DFT results

Ga-Zn-O in the amorphous phase (Ga:Zn at. ratio 2:1), Ga atom (bonded to 4 O; 3.55 Å from the defect) at an O vacancy holding one H (charge +1; as H on metal; the missing O was bonded to 2 Ga and 1 Zn; nearest metals Ga at 1.7 Å, Zn at 2.0 Å, Ga at 2.5 Å, Zn at 2.9 Å and Ga at 3.1 Å); r²SCAN (remark: such values missed their lab check; a learned potential made the glass; includes a lasting rearrangement of the glass); ⁷¹Ga C_Q 10.9 MHz; EFG asymmetry parameter η 0.29
In-Ga-O in the amorphous phase (In:Ga at. ratio 1:2), Ga atom (with a share of the trapped electrons; neighbours O at 1.88, 1.90 and 1.92 Å; nearest metal In at 2.60 Å; 2.47 Å from the defect) at interstitial H (charge -1; as a hydroxyl; nearest metals Ga at 2.5 Å, Ga at 2.6 Å, In at 2.8 Å, In at 3.0 Å and In at 3.1 Å); LAK on r2SCAN geometries (remark: such values missed their lab check; a learned potential made the glass; metals trap two of the electrons, and in HSE06 such forms are almost never as stable as charge +1; includes a lasting rearrangement of the glass; the sign means little, as η is near 1); ⁷¹Ga C_Q 17.7 MHz; EFG asymmetry parameter η 0.99
Ga-Zn-O in the amorphous phase (Ga:Zn at. ratio 5:1), Ga atom (bonded to 4 O; 3.88 Å from the defect) at an O vacancy holding one H (charge +1; as H on metal; the missing O was bonded to 2 Ga and 1 Zn; nearest metals Ga at 1.7 Å, Zn at 2.0 Å, Ga at 2.5 Å, Ga at 2.8 Å and Ga at 3.2 Å); r²SCAN (remark: such values missed their lab check; a learned potential made the glass); ⁷¹Ga C_Q -21.6 MHz; EFG asymmetry parameter η 0.42
amorphous InGaZnO_x (In/Ga/Zn molar ratio 1/4/1), Ga atom (bonded to 4 O; 3.63 Å from the defect) at an O vacancy holding one H (charge +1; as H on metal; the missing O was bonded to 1 In, 1 Ga and 2 Zn; nearest metals Zn at 1.9 Å, Zn at 1.9 Å, In at 2.2 Å, Ga at 2.5 Å and Ga at 3.6 Å); LAK on r2SCAN geometries (remark: such values missed their lab check; a learned potential made the glass); ⁷¹Ga C_Q 28.5 MHz
amorphous InGaZnO4 quenched at 3 K/ps, Ga atom (bonded to 4 O at 1.80 to 2.00 Å), melt-quench model no. 6, without defects; r2SCAN with semicore states (remark: such values missed their lab check; a learned potential made the glass); ⁷¹Ga C_Q 25.3 MHz
amorphous In-Ga oxide (In:Ga = 1:5), Ga atom (bonded to 4 O; 3.30 Å from the defect) at interstitial H (charge -1; as H on metal; nearest metals Ga at 1.6 Å, Ga at 2.3 Å, Ga at 2.4 Å, Ga at 2.9 Å and In at 3.2 Å); LAK on r2SCAN geometries (remark: such values missed their lab check; a learned potential made the glass; usually not the lowest form at this charge); ⁷¹Ga C_Q 15.5 MHz
amorphous Ga2O3, Ga atom (bonded to 4 O; 2.76 Å from the defect) at interstitial H (charge -1; as H on metal; nearest metals Ga at 1.6 Å, Ga at 1.8 Å, Ga at 2.8 Å, Ga at 2.9 Å and Ga at 3.0 Å); HSE06 on r2SCAN geometries (remark: such values missed their lab check; a learned potential made the glass; usually not the lowest form at this charge); ⁷¹Ga C_Q -25.0 MHz
In-Ga-O in the amorphous phase (In:Ga at. ratio 3:1), Ga atom (bonded to 5 O; to 6 O without the defect; 2.21 Å from the defect) at an O vacancy holding two H (charge +2; as one H on metal and a hydroxyl; the missing O was bonded to 3 In and 1 Ga; nearest metals In at 2.1 Å, Ga at 2.2 Å, In at 2.2 Å, In at 2.5 Å and In at 3.4 Å); r²SCAN (remark: such values missed their lab check; a learned potential made the glass); ⁷¹Ga C_Q -15.0 MHz; EFG asymmetry parameter η 0.82
amorphous InGaZnO_x (In/Ga/Zn molar ratio 1/1/4), Ga atom (bonded to 5 O at 1.88 to 2.10 Å), melt-quench model no. 6, without defects; r2SCAN with semicore states (remark: such values missed their lab check; a learned potential made the glass); ⁷¹Ga C_Q -8.0 MHz
amorphous InGaZnO_x (In/Ga/Zn molar ratio 3/2/1), Ga atom (bonded to 6 O at 1.88 to 2.25 Å), melt-quench model no. 5, without defects; r2SCAN with semicore states (remark: such values missed their lab check; a learned potential made the glass); ⁷¹Ga C_Q -15.6 MHz
amorphous In-Ga oxide (In:Ga = 1:1), Ga atom (with a share of the trapped electrons; neighbours O at 1.90, 1.90 and 1.97 Å; nearest metal In at 2.71 Å; 1.44 Å from the defect) at an O vacancy with one H 2.1 Å away (charge -1; as H on metal; the missing O was bonded to 1 In and 2 Ga; the metals nearest to the vacant site are Ga at 1.4 Å, In at 1.7 Å, Ga at 2.5 Å, Ga at 3.4 Å and Ga at 3.4 Å); HSE06 on r2SCAN geometries (remark: such values missed their lab check; a learned potential made the glass; the structure isn't a minimum in HSE06; metals trap two of the electrons, and in HSE06 such forms are almost never as stable as charge +1); ⁷¹Ga C_Q -20.5 MHz; EFG asymmetry parameter η 0.60
In-Ga-O in the amorphous phase (In:Ga at. ratio 2:1), Ga atom (bonded to 4 O; 3.02 Å from the defect) at interstitial H (charge -1; as H on metal; nearest metals In at 1.8 Å, In at 1.8 Å, Ga at 3.0 Å, Ga at 3.1 Å and In at 3.3 Å); LAK on r2SCAN geometries (remark: such values missed their lab check; a learned potential made the glass; usually not the lowest form at this charge); ⁷¹Ga C_Q -14.1 MHz
amorphous Ga-Zn oxide (Ga:Zn = 1:5), Ga atom (bonded to 4 O; 3.02 Å from the defect) at interstitial H (charge -1; as a hydroxyl; nearest metals Zn at 2.5 Å, Zn at 2.5 Å, Zn at 2.8 Å, Zn at 2.9 Å and Ga at 3.0 Å); HSE06 on r2SCAN geometries (remark: such values missed their lab check; a learned potential made the glass; metals trap two of the electrons, and in HSE06 such forms are almost never as stable as charge +1; includes a lasting rearrangement of the glass); ⁷¹Ga C_Q 18.4 MHz
amorphous InGaZnO_x (In/Ga/Zn molar ratio 2/3/1), Ga atom (bonded to 4 O; 2.86 Å from the defect) at an O vacancy holding one H (charge -1; as H on metal; the missing O was bonded to 2 In and 2 Ga; nearest metals In at 1.6 Å, In at 2.1 Å, Ga at 2.2 Å, Ga at 2.3 Å and Zn at 3.4 Å); LAK on r2SCAN geometries (remark: such values missed their lab check; a learned potential made the glass; metals trap two of the electrons, and in HSE06 such forms are almost never as stable as charge +1; the sign means little, as η is near 1); ⁷¹Ga C_Q -14.9 MHz
Ga-Zn-O in the amorphous phase (Ga:Zn at. ratio 1:1), Ga atom (bonded to 4 O; 3.76 Å from the defect) at an O vacancy (charge 0; the missing O was bonded to 1 Ga and 2 Zn; nearest metals Ga at 1.5 Å, Zn at 1.6 Å, Zn at 1.7 Å, Zn at 3.5 Å and Zn at 3.6 Å); LAK on r2SCAN geometries (remark: such values missed their lab check; a learned potential made the glass); ⁷¹Ga C_Q 14.7 MHz
amorphous In-Ga-Zn oxide (In:Ga:Zn = 1:1:2), Ga atom (bonded to 4 O; 3.41 Å from the defect) at an O vacancy holding one H (charge +1; as H on metal; the missing O was bonded to 1 In and 2 Zn; nearest metals Zn at 1.9 Å, Zn at 1.9 Å, In at 2.8 Å, Ga at 3.2 Å and Ga at 3.4 Å); HSE06 on r2SCAN geometries (remark: such values missed their lab check; a learned potential made the glass); ⁷¹Ga C_Q -9.3 MHz
amorphous InGaZnO_x (In/Ga/Zn molar ratio 1/2/1), Ga atom (neighbours O at 1.85, 1.92 and 1.92 Å; H at 1.53 Å; nearest metal Ga at 2.94 Å; 1.53 Å from the defect) at interstitial H (charge -1; as H on metal; nearest metals Ga at 1.5 Å, Zn at 2.3 Å, Ga at 3.1 Å, Ga at 3.2 Å and Ga at 3.2 Å); LAK on r2SCAN geometries (remark: such values missed their lab check; a learned potential made the glass; usually not the lowest form at this charge); ⁷¹Ga C_Q -34.4 MHz; EFG asymmetry parameter η 0.65
amorphous In-Ga-Zn oxide (In:Ga:Zn = 5:1:6), Ga atom (bonded to 4 O; 2.89 Å from the defect) at interstitial H (charge +1; as a hydroxyl; nearest metals In at 2.6 Å, Zn at 2.7 Å, In at 2.8 Å, In at 2.8 Å and Ga at 2.9 Å); LAK on r2SCAN geometries (remark: such values missed their lab check; a learned potential made the glass; the sign means little, as η is near 1); ⁷¹Ga C_Q 11.2 MHz
Ga-Zn-O in the amorphous phase (Ga:Zn at. ratio 1:2), Ga atom (bonded to 4 O; to 5 O without the defect; 2.51 Å from the defect) at an O vacancy with one H 2.8 Å away (charge -1; as H on metal; the missing O was bonded to 3 Ga; the metals nearest to the vacant site are Ga at 1.5 Å, Ga at 1.6 Å, Ga at 2.5 Å, Zn at 3.3 Å and Zn at 3.7 Å); LAK on r2SCAN geometries (remark: such values missed their lab check; a learned potential made the glass; metals trap two of the electrons, and in HSE06 such forms are almost never as stable as charge +1); ⁷¹Ga C_Q -20.9 MHz
amorphous InGaZnO_x (In/Ga/Zn molar ratio 3/1/1), Ga atom (bonded to 5 O; 3.40 Å from the defect) at interstitial H (charge +1; as a hydroxyl; nearest metals Zn at 2.2 Å, In at 2.4 Å, In at 2.6 Å, Ga at 2.6 Å and In at 2.9 Å); r²SCAN (remark: such values missed their lab check; a learned potential made the glass; the sign means little, as η is near 1); ⁷¹Ga C_Q -9.2 MHz; EFG asymmetry parameter η 0.90
amorphous InGaZnO_x (In/Ga/Zn molar ratio 1/3/2), Ga atom (bonded to 4 O; 3.24 Å from the defect) at an O vacancy (charge 0; the missing O was bonded to 2 Ga and 1 Zn; nearest metals Ga at 1.7 Å, Ga at 1.7 Å, Zn at 2.8 Å, Ga at 3.2 Å and Ga at 3.3 Å); r²SCAN (remark: such values missed their lab check; a learned potential made the glass); ⁷¹Ga C_Q 19.4 MHz; EFG asymmetry parameter η 0.71
amorphous InGaZnO_x (In/Ga/Zn molar ratio 4/1/1), Ga atom (bonded to 5 O; 3.73 Å from the defect) at interstitial H (charge -1; as a hydroxyl; nearest metals Zn at 2.4 Å, In at 2.7 Å, In at 3.1 Å, Ga at 3.1 Å and Ga at 3.2 Å); r²SCAN (remark: such values missed their lab check; a learned potential made the glass; it may ionize in a larger cell; metals trap two of the electrons, and in HSE06 such forms are almost never as stable as charge +1; includes a lasting rearrangement of the glass); ⁷¹Ga C_Q -18.1 MHz; EFG asymmetry parameter η 0.66
amorphous InGaZnO_x (In/Ga/Zn molar ratio 1/3/6), Ga atom (bonded to 4 O; 3.72 Å from the defect) at an O vacancy with one H 2.9 Å away (charge -1; as H on metal; the missing O was bonded to 1 Ga and 3 Zn; the metals nearest to the vacant site are Zn at 1.7 Å, Ga at 1.7 Å, Zn at 1.7 Å, Zn at 2.6 Å and Zn at 2.9 Å); LAK on r2SCAN geometries (remark: such values missed their lab check; a learned potential made the glass; metals trap two of the electrons, and in HSE06 such forms are almost never as stable as charge +1); ⁷¹Ga C_Q 16.4 MHz
amorphous InGaZnO_x (In/Ga/Zn molar ratio 4/2/3), Ga atom (bonded to 5 O; 3.96 Å from the defect) at an O vacancy with one H 2.8 Å away (charge -1; as H on metal; the missing O was bonded to 3 In; the metals nearest to the vacant site are In at 1.9 Å, In at 2.0 Å, In at 2.5 Å, In at 3.1 Å and In at 3.2 Å); HSE06 on r2SCAN geometries (remark: such values missed their lab check; a learned potential made the glass; metals trap two of the electrons, and in HSE06 such forms are almost never as stable as charge +1); ⁷¹Ga C_Q -21.4 MHz